Within r2SCAN+U and HSE06, VAs$_{2}$O$_{7}$ in P2$_{1}$ is found to have a largest longitudinal e of 0.38 C/m², a largest longitudinal d of 5.5 pC/N, a largest shear d of 13.1 pC/N, a size of hydrostatic d of 3.7 pC/N, a largest longitudinal g of 59.5 mV m/N and a largest thickness coupling k2 of 1.5 %.
SrLaNiO$_{4}$ in Cmcm was studied in r2SCAN+U, where its rms displacement along one axis at 298 K (Sr) equals 0.071 Å, its rms displacement along one axis at 298 K (La) equals 0.070 Å, its rms displacement along one axis at 298 K (Ni) equals 0.056 Å and its rms displacement along one axis at 298 K (O) equals 0.091 Å.